Computed values

formula & system & theory & remark & result \\
\hline
Ru occupying the Co site at the Σ9 (221)[1-10] symmetric tilt grain boundary of fluorite-type CoSi2 & one solute atom per 1.27 nm² & RPBE & not checked against measurements & solute binding energy at the most stable site relative to a substitutional site in bulk CoSi2, negative if bound -0.66 eV \\
Ru on the Co site at the CSL interface between Si-terminated CoSi2(111) and Ta-terminated TaN(0001) in the WC structure & one solute atom per 0.86 nm², matched at 7:12 surface cells, rotated by 10.9°, TaN strained by -2.2% and -2.2% & RPBE & not checked against measurements; an idealized interface, with no sites tried inside the TaN & solute binding energy at the most stable site relative to a substitutional site in bulk CoSi2, negative if bound -0.95 eV \\
Al substituting for Si at the coincidence interface of Si-terminated CoSi2(111) with bcc Ta(110) & substituting on the most compressed Si site, one solute atom per 1.22 nm², matched at 5:8 surface cells, rotated by 24.7°, Ta strained by 0.5% and -1.5% & DFT (r2SCAN) & not checked against measurements; an idealized interface, with no sites tried inside the Ta & ΔE_seg from a substitutional site in bulk CoSi2 (negative = attractive) -0.04 eV \\
B substitution for Si at the Si-terminated CoSi2(111) ∥ N-terminated wurtzite AlN(000-1) CSL interface & one solute atom per 1.10 nm², matched at 9:13 surface cells, rotated by 13.9°, AlN strained by 0.7% and 0.7% & DFT (PBEsol) & not checked against measurements; an idealized interface, with no sites tried inside the AlN; the solute relaxes over 1 Å off that site & solute binding energy at the most stable site relative to a substitutional site in bulk CoSi2, negative if bound -1.40 eV \\